DFT results

Task: estimate the DLPNO-CCSD(T)/CBS//B3LYP-D4 plus ωB97M-V/SMD solvation with no outer waters result for the aqueous equilibrium [Ti(OH)4(H2O)2] + H3PO4 ⇌ [TiO(HPO4)(H2O)4] + H2O (ligand, in any protonation state: phosphate) (remark: not checked against measurements, and ωB97M-V/SMD's mean absolute error on binding constants is 8.1 log units).
Answer: log10 of the equilibrium constant at 25 °C 14.4

Q: What does ωB97M-V/C-PCM//B3LYP-D4 with no outer waters and a literature proton hydration energy give for the formation of [Hf(C₂F₃O₂)(OH)₃(H₂O)₂] from [Hf(OH)₄(H₂O)₂], C₂F₃O₂⁻ and H⁺ in aqueous solution with release of H₂O (ligand, in any protonation state: trifluoroacetate) (remark: not checked against measurements, and ωB97M-V/SMD's mean absolute error on binding constants is 8.1 log units)?
A: The log10 of the equilibrium constant at 25 °C is 7.2.

Task: estimate the DLPNO-CCSD(T)/CBS//B3LYP-D4 plus ωB97M-V/SMD solvation with no outer waters and a literature proton hydration energy result for the aqueous equilibrium [TeCl(OH)3(H2O)2] + Cl⁻ + H⁺ ⇌ [TeCl2(OH)2(H2O)] + 2 H2O (remark: not checked against measurements, and ωB97M-V/SMD's mean absolute error on binding constants is 8.1 log units).
Answer: log10 of the equilibrium constant at 25 °C 8.7

Q: What does ωB97M-V/SMD//B3LYP-D4 with 12 explicit outer waters give for the formation of [Ta(H₂NSO₃)(OH)₄(H₂O)] from [TaO(OH)₃(H₂O)₂], H₂NSO₃⁻ and H⁺ in aqueous solution with release of H₂O (ligand, in any protonation state: sulfamate) (remark: not checked against measurements, and ωB97M-V/SMD's mean absolute error on binding constants is 1.8 log units)?
A: The log10 of the equilibrium constant at 25 °C is 0.7 and the standard Gibbs energy of reaction at 25 °C is -3.9 kJ/mol.